First-principles data

formula  symmetry  functional  remark  bulk modulus B [GPa]
ZnInAsSe  R3m  DFT (PBEsol)  -  58
InAl4PSb4  I-4  PET-OMAD-S (machine-learned potential)  -  54
Rb$_2$KTa$_2$NbO$_9$  P3m1  r2SCAN meta-GGA  -  129
zircon-type ytterbium orthoarsenate  -  HSE06 hybrid DFT  -  159
Nb6NiCu  I4/mmm  SevenNet-l3i5 (machine-learned potential)  doubtful: it relaxed to a cell whose proportions differ from the given one's by over 8%  180
WPd2Au2  Cm  MACE-MPA-0 (machine-learned potential)  -  200
Sr4CuPd3  Pm  PET-MAD-S 1.6 (machine-learned potential)  -  32
V$_2$MoFe  Fm$\bar{3}$m  DFT (PBEsol)  -  249
Ca$_2$CoNiO$_2$  I$\bar{4}$2m  MACE-MPA-0 (machine-learned potential)  -  79
CaThBr$_6$  Pmma  r2SCAN+D3(BJ)  -  25
wolframite-type gallium orthoniobate  -  DFT (PBEsol)  -  204
YNiCuZn  R3m  DFT (PBEsol)  -  94
Hf2TiMoN2  Amm2  PET-OMAD-S (machine-learned potential)  -  217
Mn4IrPt3Sn4  P-43m  r2SCAN meta-GGA  -  116
AgIn$_4$Bi  Pm  DFT (PBEsol)  -  49
Cs$_2$CuAuCl$_2$Br$_4$  I4/mmm  DFT (PBEsol)  -  16
RbSn$_2$Cl$_5$  I4/mcm  MACE-MPA-0 (machine-learned potential)  -  9
Sn$_3$Se$_4$  C2/m  DFT (PBEsol)  -  43
Ni$_5$GeAs$_2$  Immm  DFT (PBEsol)  -  179
ordered In$_{0.25}$Ga$_{1.25}$Al$_{0.5}$NP  P1  MACE-MPA-0 (machine-learned potential)  -  91
Ba2AuSe  Pmmn  PET-OMat-S (machine-learned potential)  -  29
ordered Cd$_{0.4}$Hg$_{0.6}$S$_{0.6}$Se$_{0.4}$  Imm2  PET-MAD-S 1.6 (machine-learned potential)  -  52
Sc$_3$CP  Cmcm  PET-OMAD-S (machine-learned potential)  -  106
MgZrSe$_2$  P6$_3$/mmc  SevenNet-l3i5+D3(BJ) (machine-learned potential)  -  91